{"formula": "interstitial carbon near the 4H-SiC(11-20)/SiO₂ interface", "case": "in amorphous SiO₂, 4.6 Å from interface 2, coordinated by 1 O and 1 Si in charge state +2 and by 1 O and 2 Si in charge state -2", "xc": "hybrid DFT (HSE06)", "remark": "one site in one model; includes a wider rearrangement of the stack; not converged with the cell's size; this method missed its lab check", "transition level above valence band of 4H-SiC (0/-1) [eV]": 2.64, "transition level below conduction band of 4H-SiC (0/-1) [eV]": 0.50, "transition level above valence band of amorphous SiO2 (0/-1) [eV]": 4.84, "transition level below conduction band of amorphous SiO2 (0/-1) [eV]": 2.63}